Simulation summary

crystal  symmetry  case  method  remark  result
YNb6Sn6  P6/mmm  r2SCAN structure  PBEsol + Boltzmann transport with a constant mean free path  the same calculation in r2SCAN missed its lab check  normal Hall coefficient at 295 K (low field along a, negative for n-type conduction) -14.7 ×10⁻¹⁰ m³/C; normal Hall coefficient at 295 K in a weak magnetic field parallel to c (negative for n-type conduction) -4.07 ×10⁻¹⁰ m³/C; ordinary Hall coefficient R0 in the weak-field limit at 295 K, averaged over directions (negative for electron-like carriers) -11.1 ×10⁻¹⁰ m³/C
single gas-phase pair of neutral Cl and Pd atoms  -  lowest electronic state found, head-on collision, by centre-of-mass energy  scalar-relativistic Hartree-Fock  not checked against measurements  distance of closest approach at 1 eV 1.796 Å; distance of closest approach at 3 eV 1.705 Å; distance of closest approach at 10 eV 1.520 Å; distance of closest approach at 30 eV 1.286 Å; distance of closest approach at 100 eV 1.016 Å; distance of closest approach at 300 eV 0.797 Å